DFT results

GaAl3PAs3 [Pm], Al_P^0, 32-atom cell, μi = μi(pure element); DFT-r2SCAN (remark: doubtful: it includes the strain energy of another functional's geometry); ΔEf: 4.11 eV
indium monoarsenide (InAs) [Imm2], V_In^0, 32-atom supercell at +2.25% equibiaxial strain parallel to (110), As-rich growth conditions; DFT-PBE (remark: doubtful); ΔEf: 2.76 eV
cadmium monoxide (CdO) [F-43m], Li_i^0, 32-atom supercell, O-rich conditions; PBE+D3(BJ) (remark: doubtful: it includes the strain energy of another functional's geometry); ΔEf: -2.08 eV
LaHg2 [P6/mmm], neutral O interstitial, under -1% of biaxial strain in the (0001) plane, 36-atom cell, La-rich; r2SCAN+D4 (remark: doubtful: it includes the strain energy of another functional's geometry); ΔEf: -3.57 eV
Mo2SiGe3 [Pmc21], Ge_i^0, 24-atom cell, μi = μi(pure element); DFT-PBEsol; ΔEf: 5.55 eV
HfSnGe2O8 [Cmm2], H_i^0, 24-atom cell, μi = μi(pure element); DFT (LDA) (remark: doubtful: it includes the strain energy of another functional's geometry); ΔEf: 0.43 eV
BiSbSTe2, neutral Sb-on-Te antisite (next to 2 Bi and 1 Sb) in a sheet, 20-atom cell, from the pure elements; SevenNet-0 (machine-learned potential); ΔEf: 0.83 eV
Ga3PO7 [R3m], O_i^0, 33-atom cell, μi = μi(pure element); DFT (LDA) (remark: doubtful: it includes the strain energy of another functional's geometry); ΔEf: 1.39 eV
Lu2AlGaB8 [Amm2], neutral Ga-on-Lu antisite, 24-atom cell, from the pure elements; DFT-PBEsol; ΔEf: 4.84 eV
In5AlN6 [P3m1], V_In^0 (site 2 of 5), 36-atom cell, μi = μi(pure element); PET-OMat-S+D3(BJ) (machine-learned potential); ΔEf: 6.34 eV
beta-BaZn2As2 [I4/mmm], As_Zn^0, 25-atom cell, μi = μi(pure element); DFT-PBE (remark: doubtful: it includes the strain energy of another functional's geometry); ΔEf: 2.24 eV
ZrTi3Si8 [Cm], neutral Zr-on-Ti antisite (site 1 of 2), 24-atom cell, from the pure elements; DFT-r2SCAN (remark: doubtful: it includes the strain energy of another functional's geometry); ΔEf: 0.10 eV
InGa3Se3S [P3m1], neutral In-on-S antisite, 32-atom cell, from the pure elements; PET-OMat-S+D3(BJ) (machine-learned potential); ΔEf: 3.07 eV
CuAl7 [R-3m], V_Cu^0, 32-atom supercell, Al-rich conditions; DFT-PBE; ΔEf: 0.47 eV
Ge3Si3N8 [R-3m], V_N^0 (next to 3 Ge and 1 Si), 28-atom cell, μi = μi(pure element); BLYP; ΔEf: 2.94 eV
VTaNbC3 [P3m1], neutral vanadium antisite on the niobium site, 24-atom cell, μi = μi(pure element); r2SCAN+rVV10 (remark: doubtful: it includes the strain energy of another functional's geometry); ΔEf: 0.38 eV